- V2AlC MAX phase in P63/mmc, Sn substituting for Al, 1 in 8: rSCAN D(E) averaged from about 0.4 eV below to about 0.4 eV above EF 0.567 states/eV per atom
- monoclinic SnGe3S5Se3 in Cm, monoclinic: PBEsol (remark: doubtful) D(E) averaged from about 0.4 eV below to about 0.4 eV above EF 0.185 states/eV per atom
- rhombohedral BeGeAs2 in R3m, rhombohedral, Ga_{Be}, 1 in 7: r²SCAN+D3(BJ) D(E) averaged from about 0.4 eV below to about 0.4 eV above EF 0.114 states/eV per atom
- hexagonal CoCu in P-6m2, hexagonal, Cu_{Co}^{0}, 36-atom cell: PBEsol D(E) averaged from about 0.4 eV below to about 0.4 eV above EF 1.013 states/eV per atom, spin polarization near the Fermi level -61.15 %, total spin magnetic moment of the cell 24.51 Bohr magnetons, maximum atom-resolved spin moment 1.493 Bohr magnetons
- orthorhombic TiVO4 in Cmcm, orthorhombic: r2SCAN D(E) averaged from about 0.4 eV below to about 0.4 eV above EF 0.365 states/eV per atom, spin polarization near the Fermi level 87.43 %, maximum atom-resolved spin moment 0.557 Bohr magnetons
- Ti5MoIr6 in Pm: PBE D(E) averaged from about 0.4 eV below to about 0.4 eV above EF 0.730 states/eV per atom
- NbWS3Se in P3m1, neutral Se vacancy, 24-atom cell: GFN1-xTB (tight binding) D(E) averaged from about 0.4 eV below to about 0.4 eV above EF 0.479 states/eV per atom
- tetragonal WGeSi in I4mm, tetragonal, As_{Si}, 1 in 9: PBE D(E) averaged from about 0.4 eV below to about 0.4 eV above EF 0.217 states/eV per atom